When w-boron nitride (-3% [0001] uniaxial strain) is calculated with DFT-LDA, the lattice constant a is 2.528 Å, the lattice constant c is 4.050 Å, the density is 3.677 g/cm³, the mean distance to the nearest neighbour is 1.521 Å, the shortest distance from B to its first shell of neighbours is 1.521 Å and the longest distance from B to its first shell of neighbours is 1.544 Å. Experiment gives unstrained BN (wurtzite, P63mc) a = 2.55 Å (300 K) and a density of 3.48 g/cm³ (300 K).
When calcium lanthanum cobalt oxide (CaLaCo3O7) (space group P2_1) is calculated with PBE+U, the lattice constant a is 5.304 Å, the lattice constant b is 7.869 Å, the lattice constant c is 8.002 Å and the β of the conventional cell is 91.60 °.
When zirconium niobium oxide (ZrNbO4) (space group P-4m2) (+0.75% (001) biaxial strain) is calculated with r²SCAN, the lattice constant a is 3.602 Å, the lattice constant c is 5.110 Å, the density is 6.215 g/cm³, the mean distance to the nearest neighbour is 2.061 Å, the shortest distance from Zr to its first shell of neighbours is 2.076 Å and the longest distance from Zr to its first shell of neighbours is 2.076 Å.
When manganese(II) tungstate (MnWO4) (space group Cmmm) (FM state) is calculated with GGA-PBEsol, the lattice constant a is 6.481 Å, the lattice constant b is 6.784 Å, the lattice constant c is 2.920 Å, the density is 7.832 g/cm³ and the mean distance to the nearest neighbour is 1.948 Å. Measurements on MnWO4 (huebnerite, P2/c) find a density of 7.12 g/cm³ (specific gravity).
When Sn2GeSi3N8 (space group Pm) (+1.2% biaxial strain in the (001) plane) is calculated with GGA-PBEsol, the lattice constant a is 8.083 Å, the lattice constant b is 3.130 Å, the lattice constant c is 7.975 Å, the density is 4.737 g/cm³, the mean distance to the nearest neighbour is 1.795 Å and the shortest distance from Sn to its first shell of neighbours is 1.965 Å.
When Y2Sc2AlN5 (space group R3m) is calculated with GGA-PBEsol, the lattice constant a is 3.231 Å, the lattice constant c is 39.28 Å, the density is 5.115 g/cm³ and the mean distance to the nearest neighbour is 2.260 Å.
We ran GGA-PBE on hexagonal vanadium diboride and found that its lattice constant a is 2.996 Å, its lattice constant c is 3.029 Å, its density is 5.116 g/cm³ and its mean distance to the nearest neighbour is 1.920 Å. Experimentally, VB2 (P6/mmm) has a = 3, c = 3.06 Å (C32) and a density of 5.05 g/cm³.
We ran r²SCAN on lithium copper oxide (LiCuO) (space group C2/c) (pressure: 2.5 GPa) and found that its lattice constant a is 6.375 Å, its lattice constant b is 6.962 Å, its lattice constant c is 6.019 Å, its density is 4.404 g/cm³ and its mean distance to the nearest neighbour is 1.843 Å.
When Mg2PBr (space group P3m1) (-1.2% biaxial strain in the (0001) plane) is calculated with GGA-PBE, the lattice constant a is 3.939 Å, the lattice constant c is 6.836 Å, the density is 2.884 g/cm³, the mean distance to the nearest neighbour is 2.571 Å, the shortest distance from P to its first shell of neighbours is 2.519 Å and the longest distance from P to its first shell of neighbours is 2.618 Å.
When yttrium scandium indium nitride (YSc2InN4) (space group Pmm2) (+2% (001) biaxial strain) is calculated with r²SCAN, the lattice constant a is 3.357 Å, the lattice constant b is 4.754 Å, the lattice constant c is 6.505 Å, the density is 5.593 g/cm³, the mean distance to the nearest neighbour is 2.300 Å and the shortest distance from In to its first shell of neighbours is 2.359 Å.
When hexagonal tungsten disilicide is calculated with r²SCAN, the lattice constant a is 4.582 Å, the lattice constant c is 6.611 Å, the density is 9.948 g/cm³, the mean distance to the nearest neighbour is 2.564 Å, the shortest distance from W to its first shell of neighbours is 2.577 Å and the longest distance from W to its first shell of neighbours is 2.670 Å. Measurements on it find a = 4.614, c = 6.414 Å (hexagonal) and a density of 10.12 g/cm³ (CrSi2 type (C40), X-ray density).
When intermetallic RhPt (space group R-3m) is calculated with GGA-PBEsol, the lattice constant a is 2.725 Å, the lattice constant c is 13.31 Å, the density is 17.34 g/cm³, the mean distance to the nearest neighbour is 2.720 Å, the shortest distance from Rh to its first shell of neighbours is 2.720 Å and the longest distance from Rh to its first shell of neighbours is 2.725 Å.
When cesium potassium silver antimonide (Cs3KAg2Sb2) (space group Pm) (-1.5% (001) biaxial strain) is calculated with GGA-PBE, the lattice constant a is 6.827 Å, the lattice constant b is 6.696 Å, the lattice constant c is 7.567 Å, the density is 4.490 g/cm³, the mean distance to the nearest neighbour is 3.288 Å and the shortest distance from Cs to its first shell of neighbours is 3.822 Å.
We ran GGA-PBE on W2MoO9 (space group P4/mmm) and found that its lattice constant a is 3.830 Å, its lattice constant c is 11.49 Å, its density is 5.989 g/cm³, its mean distance to the nearest neighbour is 1.914 Å, its shortest distance from W to its first shell of neighbours is 1.915 Å and its longest distance from W to its first shell of neighbours is 1.919 Å.
We ran PBE+D3(BJ) on Sn3SSe5 (space group P3m1) (+1% (0001) biaxial strain) and found that its lattice constant a is 3.850 Å, its lattice constant c is 17.72 Å, its density is 5.715 g/cm³, its mean distance to the nearest neighbour is 2.712 Å, its shortest distance from Se to its first shell of neighbours is 2.728 Å and its longest distance from Se to its first shell of neighbours is 2.735 Å.
When strontium tin hafnium oxide (SrSnHf2O6) (space group P4/mmm) (pressure: 4 GPa) is calculated with GGA-PBEsol, the lattice constant a is 4.083 Å, the lattice constant c is 8.171 Å, the density is 8.036 g/cm³, the mean distance to the nearest neighbour is 2.208 Å, the shortest distance from Hf to its first shell of neighbours is 2.042 Å and the longest distance from Hf to its first shell of neighbours is 2.044 Å.